Simulation summary

compound & symmetry & functional & mean atomic volume [A^3/atom] \\
\hline
Sn$_6$S$_3$Se$_2$Te & P4/mmm & SevenNet-l3i5 (machine-learned potential) & 27.1 \\